We ran r2SCAN+rVV10 on the reaction N-H* + HfCpCl3 → N-Hf(C5H5)Cl2* + HCl (HfCpCl3 = trichloro(cyclopentadienyl)hafnium) at a full inhibitor layer of acetic acid (bound by AcOH + NH2* → C2H3O2* + NH3; 4.3 per nm²), less one molecule per cell, on a-Si3N4 with 4.3 NH2/nm² and 4.3 NH/nm² (1.16 nm² of surface per supercell) (remark: one patch of a glass that a learned potential made; the slab has a lower form) and found that its reacting Hf···N separation at the transition state is 2.12 Å, its reacting N···H separation at the transition state is 1.61 Å, its reacting Hf···Cl separation at the transition state is 3.83 Å and its reacting H···Cl separation at the transition state is 1.41 Å.